First-principles data

Mo3ReSe8 (space group Pmm2) | rSCAN (remark: doubtful: it includes the strain energy of another functional's geometry) | heat of formation: -0.61 eV atom⁻¹
15R-SiC (space group R3m) | GGA-PBE (remark: doubtful: it includes the strain energy of another functional's geometry) | heat of formation: -0.27 eV atom⁻¹ [lab value: formation enthalpy -65.6 kJ/mol, or -0.34 eV/atom (15R, 298 K)]
Gd₂Fe₁₂Si₇ (space group P6̄, #174) | PBE+U | heat of formation: -0.40 eV atom⁻¹
YInGa₂O₆ (space group P3̄m1, #164) | MACE-MPA-0 (machine-learned potential) | heat of formation: -2.36 eV atom⁻¹